[Stillinger-Weber (force field)] ordered Cd₀.₅Zn₀.₅Se [P3m1]: cell volume per atom = 25.1 A^3/atom
[r2SCAN] Fe₂TaNbO₈ [Imm2]: magnetization M = 0.00 μB per atom
[r2SCAN] VRuO₄ [Cmmm], +1.2% uniaxial strain along [001] (remark: doubtful: it includes the strain energy of another functional's geometry): E_strain = 1.629 meV atom⁻¹
[PBE] ordered Hf₀.₅Ti₀.₅O₂ [P3̄m1], on the lattice of HfSiO4: average nearest-neighbor distance = 1.766 Å, average Ti-site bond length (4 nearest neighbors) = 1.717 Å
[PBE+U] AgCoV₃O₈ [Cm]: lattice parameter a = 12.47 Å, b = 3.825 Å, c-axis lattice parameter = 6.501 Å, lattice angle β of the conventional cell = 106.8 degrees
[LDA] CrH2 [Fm-3m] (remark: not the ground state; doubtful): cell volume per atom = 5.4 A^3/atom
[PBE] Pb₂ZrSnO₆ [P4mm] (remark: without LO-TO splitting): highest Γ-point phonon frequency = 690 cm-1
[HSE03] SnGeO4 [Cmmm], +3% biaxial strain in the (001) plane: calculated band gap = 2.31 eV